Crystal, Case, Method, Remark, Potential energy of interaction with the atoms 0.4 Å apart [eV], Potential energy of interaction with the atoms 0.45 Å apart [eV], Potential energy of interaction with the atoms 0.5 Å apart [eV], Potential energy of interaction with the atoms 0.6 Å apart [eV], Potential energy of interaction with the atoms 0.7 Å apart [eV], Potential energy of interaction with the atoms 0.8 Å apart [eV]
S + Os system (two neutral atoms in free space), "lowest state found, E(AB) − E(A) − E(B)", scalar-relativistic CCSD(T), not checked against measurements, 3313.6, 2339.3, 1681.3, 926.5, 547.2, 332.6